Computed values

| compound | system | functional | remark | etch product desorption energy [eV] |
|---|---|---|---|---|
| InF3(01-12) slab | reaction In(CO)* + 3 F* → In vacancy + InF3(CO)(g) at a top In atom (originally bonded to 6 F), surface unit cell of 1.17 nm² | rev-vdW-DF2//r2SCAN+rVV10 | not checked against measurements | 4.08 |
| fluorinated α-phase Al2O3(0001) with 15.3 F per square nanometre | reaction Al(OH)* + 2 F* → Al vacancy + AlF2(OH)(g) at a top Al atom (originally bonded to 3 O and 3 F), surface unit cell of 1.37 nm² | ωB97M-V//r2SCAN+rVV10 | not checked against measurements | 4.86 |
| clean Cu2O(111) | reaction Cu(OCH3)* + H* (on O) → Cu vacancy holding 1 H + Cu(OCH3)(g) at a top Cu atom (originally bonded to 1 O), surface unit cell of 1.24 nm² | RPBE//r2SCAN+rVV10 | not checked against measurements; its electronic state is in doubt | 2.04 |
| surface-fluorinated monoclinic HfO2(-111) (F coverage: 18.3 atoms/nm²) | reaction Hf(HCOO)4* → Hf vacancy + Hf(HCOO)4(g) at a top Hf atom (originally bonded to already come out onto the surface, 6.3 Å from its site, and has 6 F), reconstructed surface, 1.31 nm² cell | RPBE//r2SCAN+rVV10 | not checked against measurements; the surface has many rebuilt forms, and lower ones may exist; the surface is metastable, as it has a lower form | 0.90 |
| SnF4(001) slab | reaction Sn(TMEDA)* + 4 F* → Sn vacancy + SnF4(TMEDA)(g) (TMEDA = tetramethylethylenediamine) at a top Sn atom (originally bonded to 6 F), surface unit cell of 1.65 nm² | r2SCAN+rVV10 | not checked against measurements | 3.86 |
| β-ZrF4(100) | reaction Zr(PMe3)2* + 4 F* → Zr vacancy + ZrF4(PMe3)2(g) at a top Zr atom (originally bonded to 6 F), 1.54 nm² cell | rev-vdW-DF2//r2SCAN+rVV10 | not checked against measurements; a state may be metastable | 2.85 |
| NiCl2(10-14) slab | reaction Ni(NMe2)* + Cl* → Ni vacancy + NiCl(NMe2)(g) at a top Ni atom (originally bonded to 5 Cl), surface unit cell of 1.44 nm² | r2SCAN+rVV10 | not checked against measurements | 3.46 |
| chlorinated monoclinic HfO2(-111), with 9.2 Cl per nm² | reaction Hf(PEt3)* + 4 Cl* → Hf vacancy + HfCl4(PEt3)(g) at a top Hf atom (originally bonded to 4 O and 3 Cl), 1.31 nm² cell | ωB97M-V//r2SCAN+rVV10 | not checked against measurements; a state may be metastable; includes the strain of a crowded layer; may include a rearrangement of the surface | 2.13 |
| Mo(110) with an adatom | reaction Mo(hfac)3* → Mo(hfac)3(g) at the added Mo atom (originally bonded to 4 Mo), 1.75 nm² cell | r2SCAN+rVV10 | not checked against measurements; a state may be metastable; crowded by its periodic images | 9.19 |
| clean hexagonal La2O3(0001) surface | reaction La(OCH3)3* + 3 H* (on O) → La vacancy holding 3 H + La(OCH3)3(g) at a top La atom (originally bonded to 6 O), surface unit cell of 1.20 nm² | HSE06-D3(BJ)//r2SCAN+rVV10 | not checked against measurements | 5.03 |
| glassy HfF4 | reaction Hf(CO)2* + 4 F* → Hf vacancy + HfF4(CO)2(g) at a top Hf atom (originally bonded to 6 F), surface unit cell of 1.39 nm² | RPBE//r2SCAN+rVV10 | not checked against measurements; a state may be metastable; one site of one small amorphous model | -0.06 |
| bare beta-Ga2O3(010) | reaction Ga(OCH3)3* + 3 H* (on O) → Ga vacancy holding 3 H + Ga(OCH3)3(g) at a top Ga atom (originally bonded to 3 O), surface unit cell of 1.37 nm² | r2SCAN+rVV10 | not checked against measurements; the surface is metastable, as it has a lower form | 5.14 |
| α-AlF3(01-12) carrying one AlF3 adspecies | reaction AlCl3* → AlCl3(g) at the added Al atom (originally bonded to 5 F), surface unit cell of 1.92 nm² | rev-vdW-DF2//r2SCAN+rVV10 | not checked against measurements; a state may be metastable | 2.37 |
| F-covered bixbyite In2O3(111) with 3.4 F atoms per nm² | reaction In(acac)* + 2 F* → In vacancy + InF2(acac)(g) at a top In atom (originally bonded to 3 O and 3 F), surface unit cell of 1.78 nm² | RPBE//r2SCAN+rVV10 | not checked against measurements; a state may be metastable | 2.51 |
| ZnF2(110) slab | reaction Zn(Me2amd)2* → Zn vacancy + Zn(Me2amd)2(g) (Me2amd = N,N'-dimethylacetamidinate) at a top Zn atom (originally bonded to 5 F), surface unit cell of 1.65 nm² | ωB97M-V//r2SCAN+rVV10 | not checked against measurements; a state may be metastable | 3.98 |
| bare (10-10) face of hexagonal wurtzite ZnO | reaction ZnCl2(NMe3)2* + 2 H* (on O) → Zn vacancy holding 2 H + ZnCl2(NMe3)2(g) at a top Zn atom (originally bonded to 3 O), surface unit cell of 1.34 nm² | ωB97M-V//r2SCAN+rVV10 | not checked against measurements; a state may be metastable | 2.81 |